Calculated properties

We ran optB88-vdW on rev-vdW-DF2 geometries on an ordered monolayer of the carboxylic acid C7H6O2 (R-COOH → RCOO* + ½ H2, R = phenyl) on clean Cu(100) single-crystal surface (3.94 × 10¹⁴ molecules/cm², 2 per cell) (remark: not checked against measurements; noisy by about 0.05 eV) and found that its φ (uncoated substrate) is 4.86 eV.